First-principles data

crystal  system  theory  remark  result
gaseous Al(iPr-amd)I2  10 Pa in 100 Pa of N2, iPr-amd: N,N'-diisopropylacetamidinate  unimolecular rate theory on r2SCAN-D4//PBE0-D3(BJ)  the same calculation in ωB97M-V missed its lab check on main-group rates  log10 of an upper bound on the total one-step unimolecular decomposition rate in s⁻¹ (400 °C) -1.8
gaseous Ni(CH2CHCH2)Cp  10 Pa in 100 Pa of N2  unimolecular rate theory on CCSD(T)//PBE0-D3(BJ)  the same calculation in ωB97M-V missed its lab check on main-group rates; the fastest channel needs a change of spin, so may be far slower; a large T1 diagnostic  log10 of an upper bound on the total one-step unimolecular decomposition rate in s⁻¹ (100 °C) -23.6; log10 of an upper bound on the total one-step unimolecular decomposition rate in s⁻¹ (200 °C) -14.3; log10 of an upper bound on the total one-step unimolecular decomposition rate in s⁻¹ (300 °C) -8.2; log10 of an upper bound on the total one-step unimolecular decomposition rate in s⁻¹ (400 °C) -4.0; temperature at which an upper bound on the total one-step unimolecular decomposition rate reaches 0.01 s⁻¹ 460 °C
gaseous cyclo[C(CH2CH3)(SiCl3)CHCHCHCH]  10 Pa in 100 Pa of N2  unimolecular rate theory on r2SCAN-D4//PBE0-D3(BJ)  the same calculation in ωB97M-V missed its lab check on main-group rates; faster routes may be missing  log10 of an upper bound on the total one-step unimolecular decomposition rate in s⁻¹ (300 °C) -2.4; log10 of an upper bound on the total one-step unimolecular decomposition rate in s⁻¹ (400 °C) 1.0